First-principles data

Formula	Space group	Method	Result
Nb2MoOs	Fm-3m	r²SCAN	formation energy -0.32 eV per atom
KTl₂GaF₆	C2/m	r2SCAN+rVV10	formation energy -2.63 eV per atom
K2NiF4	I4/mmm	PBE	density 3.23 g/cm³; energy above competing phases -7 meV/atom; cohesive energy 3.96 eV/atom
Cs2HgGeO4	I-4	r2SCANh	formation energy -1.48 eV per atom
Yb₂O₂(CN₂)	P-3m1	r²SCAN	formation energy -2.08 eV per atom
CsAuO₂	Cmcm	r2SCAN+rVV10	formation energy -0.90 eV per atom
Li₁₆Nb₂ON₈	R-3	r²SCAN	density 2.74 g/cm³; cohesive energy 3.96 eV/atom
LaGdO₃	P3m1	r²SCAN	net magnetic moment 0.00 μB per atom
KCoBr₃	P6₃/mmc	r2SCAN+rVV10	net magnetic moment 0.00 μB per atom
Cs2Fe2TiO5	P-421m	r2SCAN+U	net magnetic moment 0.00 μB per atom
SrY₂H₆	P-3m1	r²SCAN	net magnetic moment 0.00 μB per atom
Ag₂F₉	P321	PBE	net magnetic moment 0.09 μB per atom